Simulation summary

NiAl (CsCl prototype), Σ5 (310)[001] symmetric tilt GB, Mn on Ni site (most energetically favourable site, 1 impurity atom per 0.78 nm²) was studied in r²SCAN, where its shortest Mn-Al distance from the solute equals 2.60 Å, its shortest Mn-Ni distance from the solute equals 2.80 Å, its Hirshfeld magnetic moment of the Mn solute equals 3.40 μB and its Voronoi volume of the Mn solute equals 14.4 Å³.